Within LAK, a neutral He interstitial in Yb2RuH6 [Fm-3m] (36-atom cell, from the pure elements) (remark: doubtful: it includes the strain energy of another functional's geometry) is found to have a ΔEf of 1.11 eV.